BaMnP2O7 in P-1, No. 2, (01-1) face, O-terminated, with O and Ba beneath; r2SCAN+U; surface energy 0.60 J/m²